First-principles data

Calculations on rock-salt BaO with PBEsol yield a Poisson's ratio νH in the Hill approximation of 0.288, a vL (polycrystal) of 4.611 km s⁻¹, a transverse wave speed cT in a polycrystalline solid of 2.515 km s⁻¹ and a θD from elastic constants of 303.0 K. Experimentally, it has a Poisson's ratio of 0.287 (rock salt, 296 K, adiabatic, Hill average of single-crystal constants, ultrasonic pulse), a longitudinal speed of sound of 4.489 km/s (rock salt, 280 K, adiabatic, Hill average of single-crystal constants, ultrasonic pulse), a transverse speed of sound of 2.43 km/s (rock salt, 298 K, adiabatic, Hill average of single-crystal constants, ultrasonic pulse) and a Debye temperature of 291.6 K (rock salt, 298 K, from elastic constants, Hill average of single-crystal constants).
With PBEsol, we obtain for Ga1 N2 Y1 in P-4m2 a harmonic mean of the directional hole effective masses of 1.358 mₑ, a polycrystalline shear modulus in the Voigt-Reuss-Hill approximation of 32.61 GPa, a polycrystalline Young's modulus (Hill) of 90.63 GPa, a C11 of 224.8 GPa and a C12 of 67.52 GPa.
With PBE, we obtain for Al5 Nb1 Ta1 Ti1 in P4/mmm (remark: doubtful) a density of states N(E) averaged over approximately EF ± 0.2 eV of 0.356 states/eV per atom.
Calculations on Ga1 N3 Sc2 in Immm with MACE-MPA-0 (machine-learned potential) yield a minimum optical phonon frequency ω_min at the Γ point (imaginary modes negative) of 73.13 cm^-1.